Computed values

Calculations on an O atom (bonded to 1 Ga and 2 Zn; 3.34 Å from the defect) at an O vacancy holding two H (charge +2; as one H on metal and a hydroxyl; the missing O was bonded to 2 Ga and 2 Zn; nearest metals Ga at 1.8 Å, Ga at 1.9 Å, Zn at 2.6 Å, Zn at 3.4 Å and Zn at 3.6 Å) in low-density amorphous structure of InGaZnO₄ at 5.24 grams per cubic centimetre with LAK on r2SCAN geometries (remark: such values missed their lab check; a learned potential made the glass; includes a lasting rearrangement of the glass) yield a quadrupole coupling C_Q of ¹⁷O of -3.08 MHz.